A sheet of HfZrS4 (+2.4% uniaxial strain along a shortest lattice vector, other dimensions held) was studied in GGA-PBEsol (remark: without LO-TO splitting), where its top zone-centre optical mode equals 326 cm-1. PdNi6AuIn4 (Pmm2) was studied in SevenNet-0 (machine-learned potential) (remark: without LO-TO splitting), where its top zone-centre optical mode equals 244 cm-1. Within PET-MAD-S 1.6 (machine-learned potential), an atomically thin sheet of S₄TaW (+4.5% in-plane biaxial strain) (remark: without LO-TO splitting) is found to have a top zone-centre optical mode of 378 cm-1. Within GGA-PBEsol, Al2AsSb (P-4m2) (remark: without LO-TO splitting) is found to have a top zone-centre optical mode of 356 cm-1.